compound	symmetry	case	method	result
Mn2Co3In	Cmmm	-	PET-OMat-S (machine-learned potential)	volume per atom 12.7 Å3/atom
PrCuAl3	#107	on the lattice of PrAgAl3	PBEsol	⟨dNN⟩ 2.618 Å; mean bond length between the Cu site and its 5 nearest neighbours 2.493 Å
AlRuNi2C	#123	-	PET-OMat-S (machine-learned potential)	volume per atom 11.4 Å3/atom
KLa2NbO6	#146	-	MACE-MPA-0 (machine-learned potential)	frequency of the lowest Γ-point optical mode (negative values denote imaginary frequencies) 82.50 cm⁻¹
Pd6NiBi	#123	+2% uniaxial strain along [001], other dimensions held	PBEsol	⟨dNN⟩ 2.723 Å; smallest first-neighbour distance of palladium 2.693 Å; distance from palladium to the furthest atom in its first coordination sphere 2.899 Å
Fe2PtB2	#127	-	PBEsol+DMFT	largest screened d-shell local moment in the paramagnetic phase 1.107 Bohr magnetons; largest unscreened (instantaneous) d-shell local moment 2.030 Bohr magnetons; QP mass enhancement 2.460
strontium zirconium selenide (SrZrSe3)	#62	+0.5% uniaxial strain along [001]	HSE06	computed Eg 0.90 eV
Ti2Nb2C3	#166	-	PET-OMat-S (machine-learned potential)	frequency of the lowest Γ-point optical mode (negative values denote imaginary frequencies) 104.3 cm⁻¹
YIn3AlN5	Imm2	on the lattice of ScIn3AlN5	SevenNet-l3i5 (machine-learned potential)	bulk elastic modulus 155 GPa
potassium hexafluorostannate (K2SnF6)	#225	-	PBEsol	effective mass of electrons 0.69 m₀
In6BSb7	#146	-	SevenNet-0+D3(BJ) (machine-learned potential)	Hill-averaged shear modulus GH 10.04 GPa; aggregate Young's modulus Y (VRH) 27.86 GPa; stiffness matrix element C11 55.38 GPa; stiffness matrix element C12 34.56 GPa; stiffness matrix element C13 32.92 GPa; stiffness matrix element C33 60.96 GPa
Sc4ZrCd5	#123	on the lattice of Sc4ZrZn5	PET-OMAD-S (machine-learned potential)	stiffness matrix element C44 94.03 GPa; ν (Hill average) 0.370
ordered GaSe0.75S0.25	#186	at 6 GPa	rev-vdW-DF2	mh* (harmonic average over directions) 0.227 m₀
C16H22Br6F2Sb2Sn	#2	-	r2SCAN+D3(BJ)	volume per atom 14.1 Å3/atom
Ba3Ga2O6	R-3c	-	SevenNet-0+D3(BJ) (machine-learned potential)	stiffness matrix element C44 13.75 GPa; ν (Hill average) 0.328; vL (polycrystal) 3.933 km/s; polycrystalline transverse sound velocity 1.991 km/s; Debye temperature from elastic constants 252.3 K
AuSnBi	R-3m	-	HISS	computed Eg 0.00 eV